When a regular Si atom (as a self-trapping site) near the interface of HfO2/nitrided SiO2 on Si(001) (1.2 Å into the amorphous SiO2 from interface 2, the first interface of SiO2 with HfO2, at a site bonded to 4 O) is calculated with TASK (remark: one site in one model; shallow levels aren't counted), the defect charge stable across the Si bandgap is 0.00 e.
We ran DFT-r2SCAN on 2 Cl added to a regular Si-Si bond near the interface of SiO2 on the (001) face of Si (model 2) (1.9 angstroms inside the silicon from interface 1) (remark: one site in one model; shallow levels aren't counted; its depth differs with its charge) and found that its defect charge stable across the Si bandgap is 0.00 e.
When an O vacancy with added F near the interface of HfO2 on Si(001) (2.7 Å into the amorphous HfO2 from interface 1, the upper (001) face of Si against HfO2) is calculated with DFT-r2SCAN (remark: one site in one model; shallow levels aren't counted; a nearby site is lower; a lower state of another sort isn't counted), the defect charge stable across the Si bandgap is 1 e.
We ran DFT-r2SCAN on In on Si's site near the interface of Si4O5N2 on Si(001) (3.4 Å into the Si from interface 1) (remark: one site in one model; shallow levels aren't counted) and found that its defect charge stable across the Si bandgap is -1 e.